La$_6$NP$_2$ [P2$_1$/c, monoclinic]
functional: r²SCAN+rVV10
mean Bader basin volume (La): 28.6 Å³
mean Bader basin volume (P): 30.1 Å³
mean Bader basin volume (N): 14.8 Å³

SrSiN2 [C2/c]
functional: DFT (r2SCAN)
mean Bader basin volume (Sr): 15.7 Å³
mean Bader basin volume (Si): 3.4 Å³
mean Bader basin volume (N): 16.2 Å³